DFT results

Calculations on a Si atom (bonded to 4 Si) of gaseous neopentasilane (Si5H12) (isolated molecule) with HSE06 ΔSCF on r²SCAN+rVV10 geometries yield a core-level Si 2p3/2 binding energy (from the vacuum level, calibrated to one measured line) of 105.59 eV and a core-level Si 2p3/2 binding-energy shift (relative to Si bonded to 4 H in gaseous SiH4) of -1.51 eV. With r²SCAN ΔSCF on r²SCAN+rVV10 geometries, we obtain for a surface Si atom (bonded to 3 N, and to O of the adsorbate; 1.4 Å below the adsorbate-free surface's top heavy atom) beside reacted butanal (turned into C4H10NO (with NH2 from the slab, on Si)) on Si3N4(0001) (β phase, NH2: 6.0 nm⁻², NH: 6.0 nm⁻²) (coverage 0.67 × 10¹⁴ cm⁻²) (remark: its lab check passed, but had no case like this; other products may be lower) a core-level Si 2p3/2 binding energy (from the vacuum level of the adsorbate-free surface, calibrated to one measured line) of 105.07 eV, a core-level Si 2p3/2 binding-energy shift (relative to the substrate's own line) of 0.40 eV, an initial-state part of the Si 2p3/2 shift (relative to the substrate's own line) of 0.18 eV and a final-state (screening) part of the Si 2p3/2 shift (relative to the substrate's own line) of 0.22 eV. With RPBE ΔSCF on r²SCAN+rVV10 geometries, we obtain for a surface Si atom (bonded to H, 3 Co and 3 Si; level with the adsorbate-free surface's top heavy atom) beside reacted AlHMe2 (split into CH3Al (on Co and Si), H (on Co and Si) and CH3 (on Si)) on uncovered (111) face of CoSi2 with a terminal silicon–cobalt–silicon trilayer (coverage 0.91 × 10¹⁴ cm⁻²) (remark: its lab check passed, but had no case like this; other products may be lower) a core-level Si 2p3/2 binding energy (from the Fermi level, calibrated to one measured line) of 99.06 eV and a core-level Si 2p3/2 binding-energy shift (relative to the substrate's own line) of -0.44 eV. Calculations on a surface Si atom (bonded to 4 Ni and Si, and to Ta of the adsorbate; level with the adsorbate-free surface's top heavy atom) beside reacted TaCl5 (split into Cl3Ta (on Ni and Si) and 2 × Cl (on Si)) on bare NiSi(010), in the setting Pnma, whose b is the shortest axis (coverage 0.89 per nm²) with r²SCAN ΔSCF on r²SCAN+rVV10 geometries (remark: its lab check passed, but had no case like this; the thin slab distorts; the surface is metastable, as it has a lower form; other products may be lower) yield a core-level Si 2p3/2 binding energy (from the Fermi level, calibrated to one measured line) of 99.25 eV, a core-level Si 2p3/2 binding-energy shift (relative to the substrate's own line) of -0.32 eV, an initial-state part of the Si 2p3/2 shift (relative to the substrate's own line) of -0.32 eV and a final-state (screening) part of the Si 2p3/2 shift (relative to the substrate's own line) of 0.00 eV. Calculations on a surface Si atom (bonded to 4 Si and Cl; 2.9 Å below the adsorbate-free surface's top heavy atom) beside intact adsorbed imidazole on Si(100)-(2×1) with the dangling bond of every dimer atom saturated by one Cl (coverage 0.85 × 10¹⁴ cm⁻²) with PBEsol ΔSCF on r²SCAN+rVV10 geometries (remark: a bond of the surface opens) yield a core-level Si 2p3/2 binding energy (from the vacuum level of the adsorbate-free surface, calibrated to one measured line) of 105.30 eV and a core-level Si 2p3/2 binding-energy shift (relative to the substrate's own line) of 0.29 eV. With r²SCAN ΔSCF on r²SCAN+rVV10 geometries, we obtain for a Si atom (bonded to 3 O and C) of gaseous trimethoxy(methyl)silane (SiMe(OMe)3) (isolated, in vacuum) a core-level Si 2p3/2 binding energy (from the vacuum level, calibrated to one measured line) of 107.31 eV, a core-level Si 2p3/2 binding-energy shift (relative to Si bonded to 4 H in gaseous SiH4) of 0.21 eV, an initial-state part of the Si 2p3/2 shift (relative to Si bonded to 4 H in gaseous SiH4) of 0.39 eV and a final-state (screening) part of the Si 2p3/2 shift (relative to Si bonded to 4 H in gaseous SiH4) of -0.18 eV. Calculations on a Si atom (in C3H9Si; bonded to 3 C, and to N of the surface) of reacted SiMe3Cl (split into C3H9Si (on Al and N) and Cl (on Al)) on clean AlN(10-10) (coverage 1.08 × 10¹⁴ cm⁻²) with PBEsol ΔSCF on r²SCAN+rVV10 geometries (remark: its lab check passed, but had no case like this; other products may be lower) yield a core-level Si 2p3/2 binding energy (from the vacuum level of the adsorbate-free surface, calibrated to one measured line) of 105.82 eV. With PBEsol ΔSCF on r²SCAN+rVV10 geometries, we obtain for a Si atom (in SiH3; bonded to 3 H, and to 2 Si and 2 Ti of the surface) of reacted Si2H6 (split into 2 × SiH3 (on Si and Ti)) on clean C54-TiSi2(001) (coverage 0.64 × 10¹⁴ cm⁻²) (remark: its lab check passed, but had no case like this; the thin slab distorts; the surface is metastable, as it has a lower form; other products may be lower) a core-level Si 2p3/2 binding energy (from the Fermi level, calibrated to one measured line) of 100.22 eV and a core-level Si 2p3/2 binding-energy shift (relative to the substrate's own line) of 1.06 eV.